Simulation summary

| formula | symmetry | case | experimental value | functional | remark | result |
|---|---|---|---|---|---|---|
| SrPb4Se5 | Immm | - | - | PBEsol | - | K$_0$ 52 GPa |
| MgPd$_5$ | Cmmm, no. 65 | biaxial ε$_∥$ = +2.4%, (001) plane | - | EAM (force field) | without LO-TO splitting | highest-frequency Γ mode without LO–TO splitting 343 1/cm |
| PtPd | I4$_1$/amd, no. 141 | - | - | EAM (force field) | - | average volume per atom 14.7 Å³ per atom |
| Pt$_2$CuZn | Cmmm, no. 65 | - | - | PET-OMat-S (machine-learned potential) | without LO-TO splitting | highest-frequency Γ mode without LO–TO splitting 219 1/cm |
| Cs$_2$YLuS$_4$ | P$\bar{3}$m1, no. 164 | - | - | PBEsol | - | static k value 12.6 |
| ilmenite-type MnNiO$_3$ | - | - | saturation moment per atom = 0.088 μB (298 K, room temperature, not ground state) | PBEsol+SOC | - | net magnetization 0.20 μB/atom |
| ordered Sn$_{0.5}$Ge$_{0.125}$Si$_{0.375}$ | R3m, no. 160 | - | - | SevenNet-l3i5 (machine-learned potential) | - | average volume per atom 27.9 Å³ per atom |
| InHI | Immm | - | - | PBEsol | - | average volume per atom 28.7 Å³ per atom |
| PdNiSb | F$\bar{4}$3m, no. 216 | - | - | MS2 | - | ΔE$_f$ -0.26 eV/atom |
| Bi$_2$OSe$_2$ | C2/m, no. 12 | - | - | SevenNet-0+D3(BJ) (machine-learned potential) | - | polycrystalline shear modulus in the Voigt-Reuss-Hill approximation 11.09 GPa; VRH-averaged elastic modulus E 30.39 GPa; Poisson's ratio ν$_H$ in the Hill approximation 0.370 |
| TaNiGe | P$\bar{6}$2m, no. 189 | - | - | HSE06 | doubtful: it includes the strain energy of another functional's geometry | ΔE$_f$ -0.43 eV/atom |
| ZrPtGe | F$\bar{4}$3m, no. 216 | - | - | PBEsol on HSE06 bands + SOC | - | mean mobility of electrons over crystal directions at room temperature 65.54 cm²/Vs; hole mobility μ$_h$ at room temperature (averaged over directions) 180.7 cm²/Vs |
| Ag$_2$CdSnSe$_2$S$_2$ | Pm, no. 6 | - | - | HISS | - | average volume per atom 26.4 Å³ per atom |
| Pt$_2$AgB | P$\bar{3}$m1, no. 164 | - | - | PBEsol | - | K$_0$ 175 GPa |
| Cu$_2$ZnI$_4$ | P$\bar{4}$2m, no. 111 | - | - | LDA | - | C$_{13}$ 27.98 GPa; C$_{33}$ 44.85 GPa; C$_{44}$ 22.85 GPa; Poisson's ratio ν$_H$ in the Hill approximation 0.300; longitudinal wave speed c$_L$ in a polycrystal 3.063 km s⁻¹; speed of sound (shear waves, polycrystal) 1.637 km s⁻¹ |
| ZnSm$_2$Y | P4mm, no. 99 | - | - | PET-OMat-S (machine-learned potential) | - | average volume per atom 28.6 Å³ per atom |
| TiIr | Cmmm | - | - | r2SCAN | without LO-TO splitting | highest-frequency Γ mode without LO–TO splitting 306 1/cm |
| CuTaO$_3$ | R$\bar{3}$c, no. 167 | - | - | PBEsol | - | C$_{33}$ 291.5 GPa; C$_{44}$ 66.85 GPa; Poisson's ratio ν$_H$ in the Hill approximation 0.392; longitudinal wave speed c$_L$ in a polycrystal 5.910 km s⁻¹; speed of sound (shear waves, polycrystal) 2.492 km s⁻¹; Debye temperature (elastic) 378.1 K |
| HfPt$_6$Ga | P4/mmm, no. 123 | - | - | PET-OMat-S (machine-learned potential) | - | lowest zone-centre optic mode frequency (negative when imaginary) 65.76 1/cm |
| GaAl$_2$N$_3$ | P$\bar{3}$m1, no. 164 | under an applied pressure of 6 GPa | - | PBEsol | - | average volume per atom 8.5 Å³ per atom |
| BaMgGa$_3$ | F222, no. 22 | - | - | r2SCAN | - | computed band gap E$_g$ 0.00 eV |
| Sc$_2$InYN$_4$ | P4mm, no. 99 | - | - | HSE06 | - | computed band gap E$_g$ 1.42 eV |
| CsBrF$_2$ | R$\bar{3}$m, no. 166 | biaxial ε$_∥$ = -1.5%, (0001) plane | - | vdW-DF-C09 | - | ΔE vs. the undeformed cell 1.351 meV/atom; avg. in-plane stress (+ = tension) -0.690 GPa |
| Ge$_2$Sn$_5$C | Amm2, no. 38 | - | - | PET-MAD-S 1.6 (machine-learned potential) | - | ΔE$_f$ 0.44 eV/atom |
| LaTeO$_3$F | P$\bar{1}$, no. 2 | +1% strain applied along the [100] axis | - | r2SCAN | - | lowest zone-centre optic mode frequency (negative when imaginary) 36.87 1/cm; average high-frequency dielectric constant 3.048; orientationally averaged refractive index in the long-wavelength limit 1.746 |
| ordered Mg$_{0.2}$Cd$_{0.2}$Zn$_{0.6}$S | R3m, no. 160 | - | - | PBEsol | - | ΔE$_f$ -0.89 eV/atom |
| CsTlSe | P4/nmm, no. 129 | - | - | MS-B86bl | doubtful | CBM effective mass 0.46 m₀ |
| SrPt$_3$Si$_2$ | P6/mmm, no. 191 | keeping the SrPt$_3$Ga$_2$ lattice | - | PBEsol | - | lowest zone-centre optic mode frequency (negative when imaginary) -70.84 1/cm |
| ordered In$_{0.5}$Al$_{0.5}$P$_{0.5}$As$_{0.5}$ | Pmm2, no. 25 | -1.5% strain applied along the [001] axis | - | HSE06 | - | computed band gap E$_g$ 1.67 eV |
| MgCN2 | R-3m | at 16 GPa | - | LDA | - | CBM effective mass 0.91 m₀ |
| BaPb$_2$S$_3$ | P$\bar{3}$m1, no. 164 | - | - | PBEsol | - | average volume per atom 27.8 Å³ per atom |
| TaMo$_3$CN | Cm, no. 8 | - | - | PET-OMat-S (machine-learned potential) | - | K$_0$ 253 GPa |